First-principles data

tetragonal Ge2SiSn in P-4m2, No. 115; PBE0 (remark: doubtful); computed lowest direct bandgap: 1.386 eV
InMnVH6 in P312; r²SCAN (remark: doubtful: the cell isn't fully relaxed); ΔH_f: 0.2 eV atom⁻¹
cubic In4Ni3Pd in Im-3m, No. 229; HSE06 (remark: doubtful: it includes the strain energy of another functional's geometry); ΔH_f: -0.3 eV atom⁻¹
trigonal C5Si3Ti2 in P3m1, No. 156; GGA-PBEsol; Θ_D (elastic): 723.5 K